First-principles data

trigonal As1 Be1 Br3 Mg2 (#164) | r2SCAN meta-GGA | net spin moment: 0.0 μB per atom
CsGe3P3 (C2/m) | HSE06 hybrid DFT | theoretical E_gap: 1.8 eV
tetragonal Au1 Ni12 V1 Zn2 (#139) | r2SCAN meta-GGA | net spin moment: 0.3 μB per atom
rhombohedral Al2 Sb2 Se3 Yb4 (#166) | r2SCAN meta-GGA | net spin moment: 0.0 μB per atom
monoclinic Bi2 O4 Pb1 (#4) | optB86b-vdW | calculated density: 8.96 g/cc | decomposition energy (negative if stable): 40 meV/atom
triclinic Cu3 K1 Ni3 O28 P8 Sc1 (#1) | r2SCAN+U | modulus of elasticity in shear: 49 GPa | Young's modulus of elasticity: 124 GPa
hexagonal B2 Ni7 Sc3 (#194) | r2SCAN meta-GGA | calculated density: 6.59 g/cc | decomposition energy (negative if stable): -12 meV/atom | energy of cohesion: 5.30 eV/atom | electronic density of states at the Fermi level N(E_F): 0.48 per eV per atom
LaMgPd (P-62m) | r2SCAN+rVV10 | calculated density: 6.30 g/cc | decomposition energy (negative if stable): -10 meV/atom | energy of cohesion: 4.13 eV/atom | electronic density of states at the Fermi level N(E_F): 0.71 per eV per atom
trigonal Lu2 O6 S7 Th2 Zn6 (#156), (11-20) surface | r2SCAN meta-GGA | VBM depth below vacuum: 4.5 eV
L12 TiIr3 | r2SCAN meta-GGA | modulus of elasticity in shear: 182 GPa | Young's modulus of elasticity: 459 GPa
cubic Ca3 Ge13 Pt4 (#223) | r2SCAN meta-GGA | net spin moment: 0.0 μB per atom
Ga6Al10B (R3m) | r2SCAN meta-GGA | heat of formation: 0.1 eV/atom
triclinic Al16 Li16 Se39 Zn8 (#1) | r2SCAN+rVV10 | bulk modulus K: 42 GPa
orthorhombic Mo2 O3 (#60) | r2SCAN meta-GGA | cell volume per atom: 10 Å³/atom
orthorhombic As1 Ge1 Se1 (#52) | r2SCAN+rVV10 | bulk modulus K: 28 GPa
orthorhombic B1 Ga1 V1 (#63), (010) surface | r2SCAN meta-GGA | E_surf: 0.9 J/m²